Hf2Ti2VN5 in I4/mmm by r2SCAN -> electronic DOS in a window of about ±0.2 eV centered on the Fermi energy 0.466 states/eV per atom
orthorhombic intermetallic NbW₂Ga₆ in No. 21 by r2SCAN -> electronic DOS in a window of about ±0.2 eV centered on the Fermi energy 0.565 states/eV per atom
orthorhombic B₄N₃Sb in No. 25 by vdW-DF-cx -> electronic DOS in a window of about ±0.2 eV centered on the Fermi energy 0.292 states/eV per atom
MoMnN in I-4m2 by r2SCAN (remark: doubtful) -> electronic DOS in a window of about ±0.2 eV centered on the Fermi energy 0.418 states/eV per atom, spin polarization around the Fermi energy 19.31 %, max. atomic spin moment ms 3.127 Bohr magnetons